First-principles data

At the HSE06 hybrid DFT level, the (S(N)–V(N)) defect complex in BN (No. 216) (charge +1, spin 1/2, about Cs symmetry, nucleus: B with 3 N at 1.50 to 1.55 Å, with the most spin, mean of 2 alike) (remark: a lower, rearranged state exists) shows a ¹¹B nuclear quadrupole coupling eQV_zz/h of 1.77 MHz, an asymmetry parameter of the electric-field-gradient (EFG) tensor of 0.27, a net spin within the atom's Voronoi cell of 0.248 electrons, a PAW-sphere s spin population of the atom of 0.024 electrons and a net p-electron spin within the atom's projector augmented-wave sphere of 0.123 electrons.